compound & symmetry & measured & method & result \\
\hline
Sc2Pt & Pnma & - & r²SCAN & crystal density 7.76 g cm⁻³; energy relative to competing phases -57 meV/atom; cohesive energy (E$_{coh}$) 5.62 eV/atom; D(E$_{F}$) 0.96 per eV per atom \\
spinel Y$_{2}$CdSe$_{4}$ & - & - & r2SCAN+rVV10 & crystal density 5.05 g cm⁻³; energy relative to competing phases 3 meV/atom; cohesive energy (E$_{coh}$) 4.74 eV/atom \\
Pb2PdCl6 & C2/m & - & r²SCAN & crystal density 4.88 g cm⁻³; energy relative to competing phases 31 meV/atom; cohesive energy (E$_{coh}$) 3.07 eV/atom \\
hexagonal strontium zinc silicide (SrZnSi) & P6$_{3}$/mmc & density 4.13 g/cm³ (Ni2In type, direct density measurement) & r²SCAN & crystal density 4.21 g cm⁻³; energy relative to competing phases -59 meV/atom; cohesive energy (E$_{coh}$) 3.16 eV/atom; D(E$_{F}$) 0.17 per eV per atom \\